DFT results

Q: What does DFT (r2SCAN) give for CuW2N3 (P63/mmc)?
A: The formation energy is -0.4 eV atom⁻¹.

Q: What does DFT (r2SCAN) give for Al3CoSc3Ge2 (P-62m, #189)?
A: The formation energy is -0.8 eV atom⁻¹.